First-principles data

CuGeAsS in R3m, temperature: 300; HSE06; largest eigenvalue of the κl tensor at room temperature (HSE06 + BTE) 13.03 W/(m K); isotopically pure mean κL at room temperature (HSE06, BTE) 12.02 W/(m K); τ_4ph⁻¹/τ_tot⁻¹ for heat-carrying phonons at room temperature (HSE06, Boltzmann equation) 14.9 %; phonon mean free path at which the normalized cumulative κL reaches 0.5 (BTE with HSE06, T = 300 K) 156.1 nm; lattice contribution to the a-axis thermal conductivity at room temperature (HSE06 + BTE) 13.03 W/(m K); HSE06 phonon thermal conductivity in the b direction at room temperature from Boltzmann transport theory 13.03 W/(m K)
ScInS3 in Cmc21; strained cells' levels (r²SCAN, without spin-orbit coupling); electron deformation potential 1.3 eV
YWN2(212) surface in Pnma, No. 62; r2SCAN; work function φ 3.48 eV
hexagonal close-packed Ru; r2SCAN; magnetic moment 0.00 μB/atom
FeCo4Al in C2/m, No. 12; r²SCAN+rVV10; highest magnetic moment on any atom 2.98 μ_B; magnetisation μ0M 1.66 T; modulus of the electron spin polarization P(EF) 60 %; lowest energy among non-FM spin configurations, referenced to FM 59 meV per magnetic atom
Mg7SiN6 in Ibam, No. 72; HSE06; theoretical energy gap 2.82 eV
GeNbTe6 in Pm; r²SCAN+rVV10; bulk modulus 32 GPa
ZrAuIn in F-43m, No. 216; r2SCAN; magnetic moment 0.00 μB/atom